DFT results

- monoclinic O2Zr (P21/c, no. 14), Se dopant on an O site, charge +1, spin 1/2, on the O site with 3 Zr at a mean 2.09 Å, about C1 symmetry, nucleus: Zr with 6 O at 2.03 to 2.25 Å and 1 Se at 2.95 Å, 2.95 Å from the atom with the most spin: HSE (remark: this charge is never the stable one; the isotropic part is numerically unsure by about 3 MHz; the isotropic part lacks core polarization) isotropic ⁹¹Zr HFCC -5.93 MHz
- HfO4Zr (Pc, no. 7), complex of a vacant O site and a Ga dopant on a Hf site, polar orthorhombic phase, Hf and Zr in alternate (001) planes, charge -2, spin 1/2, on the O site with 2 Hf and 1 Zr at a mean 2.11 Å, about C1 symmetry, nucleus: Zr with 7 O at 2.04 to 2.25 Å, 3.52 Å from the atom with the most spin: HSE (remark: hardly checked against measurements for such a metal; much of the isotropic part may be the PAW potential's error; the isotropic part is numerically unsure by about 3 MHz; the orbital term is left out, and may be large; the isotropic part lacks core polarization) isotropic ⁹¹Zr HFCC -9.85 MHz